Computed values

amorphous SiO$_{2}$ with 4.1 OH/nm², band of the antisymmetric C-H stretch of CH3 bonded to Si (4 modes per cell) at the reacting site after the step O-H* + SiMe3(NEt2) → O-SiMe2(NEt2)* + CH4, A$_{cell}$ = 1.5 nm² by r²SCAN+rVV10 (remark: such values missed their lab check in r2SCAN+rVV10; one small patch, and a learned potential made the glass; the product may have lower forms) → intensity-weighted band centre (harmonic) 3102 1/cm, 0→1 transition wavenumber (Morse oscillator estimate) 2975 1/cm, ν̃_harm with H replaced by ²H 2293 1/cm